First-principles data

At the optB88-vdW//rev-vdW-DF2 level, N2 surface species on a RuAl(100) slab with aluminum termination (remark: the same calculation in rev-vdW-DF2 missed its lab check on binding energies) shows a Gibbs adsorption energy within the harmonic approximation at 200 °C and 10 Pa of 0.53 eV, a Gibbs adsorption energy within the harmonic approximation at 300 °C and 10 Pa of 0.79 eV and a Gibbs adsorption energy within the harmonic approximation at 400 °C and 10 Pa of 1.04 eV.
At the optB88-vdW//rev-vdW-DF2 level, CpH adsorbed on Mo(321) (remark: the same calculation in rev-vdW-DF2 missed its lab check on binding energies) shows a Gibbs adsorption energy within the harmonic approximation at 200 °C and 10 Pa of -1.18 eV, a Gibbs adsorption energy within the harmonic approximation at 300 °C and 10 Pa of -0.90 eV and a Gibbs adsorption energy within the harmonic approximation at 400 °C and 10 Pa of -0.63 eV.
According to RPBE//rev-vdW-DF2, adsorbed HCHO on Si-terminated tetragonal MoSi2(112) (remark: the same calculation in rev-vdW-DF2 missed its lab check on binding energies) has a Gibbs adsorption energy within the harmonic approximation at 200 °C and 10 Pa of 0.15 eV, a Gibbs adsorption energy within the harmonic approximation at 300 °C and 10 Pa of 0.41 eV and a Gibbs adsorption energy within the harmonic approximation at 400 °C and 10 Pa of 0.67 eV.
According to r²SCAN+rVV10//rev-vdW-DF2, Al(CH3CH(CH2)CH3)2F adsorbed on Al/Ni-terminated NiAl(110) (remark: the same calculation in rev-vdW-DF2 missed its lab check on binding energies) has a Gibbs adsorption energy within the harmonic approximation at 200 °C and 10 Pa of -0.49 eV, a Gibbs adsorption energy within the harmonic approximation at 300 °C and 10 Pa of -0.19 eV and a Gibbs adsorption energy within the harmonic approximation at 400 °C and 10 Pa of 0.10 eV.